{"compound": "Li2Zn4O5", "space_group": "I-4", "method": "a calculation of effective masses (r2SCAN on HSE06's structure, without spin-orbit coupling)", "average hole effective mass (r2SCAN) [m0]": 2.05, "electron density-of-states effective mass [m0]": 0.32, "minimum directional electron effective mass [m0]": 0.32, "largest principal value of the conduction-band effective mass tensor [m0]": 0.33, "energy of the next band above the CBM at the same k-point, relative to the CBM [eV]": 5.00, "valence-band DOS effective mass [m0]": 5.18}
{"compound": "Na2MgSnTe4", "space_group": "No. 121", "method": "an optimally tuned hybrid (PBE-based, with a spin-orbit correction)", "theoretical lowest direct band gap minus fundamental band gap from the optimally tuned hybrid [eV]": 0.20}
{"compound": "TlIn3I4", "space_group": "No. 25", "method": "r2SCAN+rVV10", "electron density-of-states effective mass [m0]": 0.44, "minimum directional electron effective mass [m0]": 0.19, "largest principal value of the conduction-band effective mass tensor [m0]": 0.52, "energy of the next band above the CBM at the same k-point, relative to the CBM [eV]": 0.79, "valence-band DOS effective mass [m0]": 0.58, "lowest hole effective mass in any crystal direction [m0]": 0.15}
{"compound": "Zr3Ni3Sb4", "space_group": "No. 220", "method": "a learned potential, quasi-harmonic to first order, on a structure that the potential relaxed and DFT didn't", "average linear thermal expansion coefficient at 300 K (machine-learning potential) [ppm/K]": 10.5, "average linear CTE (300–1000 K, MLIP) [ppm/K]": 10.9, "average Grüneisen parameter at 300 K from a machine-learning potential": 1.97, "MLIP-predicted isochoric thermal pressure coefficient at 300 K [MPa/K]": 4.16, "linear thermal expansion coefficient along the a axis at 300 K from a machine-learning potential [ppm/K]": 10.5, "linear thermal expansivity parallel to b at T = 300 K (machine-learned force field) [ppm/K]": 10.5}
{"compound": "Rh3Te4", "space_group": "No. 12", "system": "element: Te", "method": "r2SCAN+rVV10, harmonic", "RMS displacement of Te along one axis at 298 K (r2SCAN+rVV10) [Å]": 0.074}
{"compound": "ZnAu2SiSe4", "space_group": "No. 82", "method": "r2SCAN+rVV10", "enthalpy of formation [eV per atom]": -0.27}
{"compound": "LuCoIn5", "space_group": "No. 123", "method": "phonons alone in PBEsol, at 300 K", "electronic mean free path ℓ at T = 300 K [nm]": 13.4}
{"compound": "2H ε-gallium selenide", "lab value": "GaSe (hexagonal): density = 5.03 g/cm³ (300 K)", "method": "r2SCAN+D4", "D_calc [g/cm3]": 5.01, "decomposition energy (negative if stable) [meV/atom]": -92}
{"compound": "cuprite-type palladium(I) oxide", "method": "r²SCAN", "total magnetic moment per atom [μB/atom]": 0.00}
{"compound": "YAg4In", "space_group": "No. 216", "method": "r²SCAN", "D_calc [g/cm3]": 8.79, "cohesive energy [eV per atom]": 3.25, "density of states at the Fermi energy [per eV per atom]": 0.063}
{"compound": "Cd3Si8C8", "space_group": "No. 156", "method": "r²SCAN", "D_calc [g/cm3]": 4.74, "decomposition energy (negative if stable) [meV/atom]": 30, "cohesive energy [eV per atom]": 5.56, "density of states at the Fermi energy [per eV per atom]": 0.05}
{"compound": "KAgBi2S4", "space_group": "No. 166", "method": "r²SCAN", "total magnetic moment per atom [μB/atom]": 0.00}